Calculated properties

| formula | space group | theory | 5p orbital population per Ba atom (occupied states) | normalized first moment of the occupied Ba 5p projected density of states about the VBM [eV] | 5s orbital population per Sn atom (occupied states) | normalized first moment of the occupied Sn 5s projected density of states about the VBM [eV] | 5p orbital population per Sn atom (occupied states) | normalized first moment of the occupied Sn 5p projected density of states about the VBM [eV] |
|---|---|---|---|---|---|---|---|---|
| BaSrSnO4 | Cmcm | r2SCAN | 5.9 | -10.25 | 0.6 | -6.22 | 0.9 | -3.51 |